Simulation summary

* β-Si3N4(0001) with 6.0 OH and 6.0 NH per nm², reaction OH* + BuSH → SBu* + H2O (BuSH = butanethiol), 1.50 nm² cell, gas at 10 Pa: transition-state theory on HSE06-D3(BJ)//r2SCAN+rVV10 (remark: not checked against measurements; the slab has a lower form) Arrhenius activation energy of desorption of the gaseous product (250 °C) 0.34 eV, log10 of the rate constant of desorption of the gaseous product in s⁻¹ (250 °C) 12.8